SnSeS (I212121) by r²SCAN → maximum zone-centre vibrational frequency of the computational cell 337.1 cm^-1, ΔE_mix vs. I-42d SnSe2 and I-42d SnS2 2.097 meV per atom
CsK2Bi (Immm) by PET-MAD-S 1.6 (machine-learned potential) (remark: doubtful: the cells may differ in a second way, such as a distortion that only some of them made, so their differences needn't come from the stated change) → maximum zone-centre vibrational frequency of the computational cell 127.1 cm^-1
ordered AlTeBr0.5I0.5 (P1, triclinic) by PET-MAD-S 1.6+D3(BJ) (machine-learned potential) → maximum zone-centre vibrational frequency of the computational cell 433.2 cm^-1
HfO6SnTi (P312, trigonal) by AM05 → maximum zone-centre vibrational frequency of the computational cell 708.6 cm^-1
FO3SeTl (P21/m, monoclinic) by SevenNet-l3i5 (machine-learned potential) → maximum zone-centre vibrational frequency of the computational cell 763.4 cm^-1
silicon mononitride (Pnnm, orthorhombic) by r2SCAN+D3(BJ) → maximum zone-centre vibrational frequency of the computational cell 1021 cm^-1
La4Ti4SiGeO18 (Cm) by HSE → maximum zone-centre vibrational frequency of the computational cell 1040 cm^-1
CaSn4S5 (Immm) by PET-MAD-S 1.6 (machine-learned potential) → maximum zone-centre vibrational frequency of the computational cell 235.1 cm^-1
La4O9Sc2 (Cm, monoclinic) by HSE → maximum zone-centre vibrational frequency of the computational cell 615.5 cm^-1
ordered Si0.5Sn0.25Ge0.25 (Cc, monoclinic) by GGA-PBEsol → maximum zone-centre vibrational frequency of the computational cell 479.5 cm^-1, ΔE_mix vs. C2/c SiGe and C2/c SiSn 8.460 meV per atom
AlBeInS3Se (P1, triclinic) by r²SCAN → maximum zone-centre vibrational frequency of the computational cell 523.4 cm^-1, ΔE_mix vs. I-4 BeInAlSe4 and I-4 BeInAlS4 3.813 meV per atom
AgHg2GaSe2S2 (Fmm2) by optPBE-vdW → maximum zone-centre vibrational frequency of the computational cell 291.6 cm^-1, ΔE_mix vs. I-42m AgHg2GaSe4 and I-42m AgHg2GaS4 5.404 meV per atom
ordered Zn0.5Cd0.5Se (Cmmm, orthorhombic) by HSE → maximum zone-centre vibrational frequency of the computational cell 216.1 cm^-1, ΔE_mix vs. P42/mnm CdSe and P42/mnm ZnSe 8.993 meV per atom
CdHgMgSeTe2 (P1, triclinic) by PET-OMat-S (machine-learned potential) → maximum zone-centre vibrational frequency of the computational cell 252.5 cm^-1, ΔE_mix vs. Cm Cd2HgSeTe2 and Cm Mg2HgSeTe2 -6.345 meV per atom
Br3I3K2LiSc (Cm, monoclinic) by r²SCAN → maximum zone-centre vibrational frequency of the computational cell 252.4 cm^-1, ΔE_mix vs. I4/m K2LiScBr6 and I4/m K2LiScI6 1.002 meV per atom
ordered Sr0.5Ca1.5PbSnO6 (P1, triclinic) by r²SCAN → maximum zone-centre vibrational frequency of the computational cell 663.6 cm^-1, ΔE_mix vs. P21/c Sr2PbSnO6 and P21/c Ca2PbSnO6 6.464 meV per atom
O5Sr2W (C2/c, monoclinic), (001) plane strained biaxially by +2.4% by r²SCAN → maximum zone-centre vibrational frequency of the computational cell 929.5 cm^-1, strain energy Es 7.759 meV per atom, mean in-plane stress σ∥ (positive = tensile) 2.853 GPa
YSeCl (Pmmn) by r2SCAN+D3(BJ) → maximum zone-centre vibrational frequency of the computational cell 262.1 cm^-1
rutile-type ZrO2 (P42/mnm) by r²SCAN → maximum zone-centre vibrational frequency of the computational cell 777.8 cm^-1
BaLaO6SrTa (Cm, monoclinic) by r2SCAN+D3(BJ) → maximum zone-centre vibrational frequency of the computational cell 785.7 cm^-1
lanthanum monoxide (Fm-3m, cubic) by r²SCAN → maximum zone-centre vibrational frequency of the computational cell 339.4 cm^-1
ordered Rb0.75K0.25CuO (Imm2, orthorhombic) by HSE → maximum zone-centre vibrational frequency of the computational cell 620.0 cm^-1, ΔE_mix vs. Cmcm KCuO and Cmcm RbCuO 3.678 meV per atom
B1 sodium bromide by GGA-PBEsol → maximum zone-centre vibrational frequency of the computational cell 150.7 cm^-1
K2TiF4Cl2 (C2/m) by HSE → maximum zone-centre vibrational frequency of the computational cell 601.6 cm^-1
BaCuLiO4Sr (Pmmm, orthorhombic) by HSE → maximum zone-centre vibrational frequency of the computational cell 584.0 cm^-1, ΔE_mix vs. P4/mmm LiSr2CuO4 and P4/mmm LiBa2CuO4 13.35 meV per atom
Li2S3Si (Cc, monoclinic) by HSE → maximum zone-centre vibrational frequency of the computational cell 600.7 cm^-1
RhSSc (F-43m, cubic) by r²SCAN → maximum zone-centre vibrational frequency of the computational cell 294.1 cm^-1
INbO6Tl2 (R3m, rhombohedral) by GGA-PBEsol → maximum zone-centre vibrational frequency of the computational cell 837.6 cm^-1
GaS2 (P1, triclinic) by GGA-PBEsol → maximum zone-centre vibrational frequency of the computational cell 458.1 cm^-1
As2BaCoRh (F222, orthorhombic) by PET-OMat-S (machine-learned potential) → maximum zone-centre vibrational frequency of the computational cell 257.3 cm^-1
ordered Sn1.5Ge0.5O3 (R3, rhombohedral) by rVV10 → maximum zone-centre vibrational frequency of the computational cell 579.7 cm^-1, ΔE_mix vs. R-3 Sn2O3 and R-3 Ge2O3 30.84 meV per atom
K2NaH2F (Cm) by SevenNet-0 (machine-learned potential) → maximum zone-centre vibrational frequency of the computational cell 749.9 cm^-1, ΔE_mix vs. P-3m1 K3H2F and P-3m1 Na3H2F 33.54 meV per atom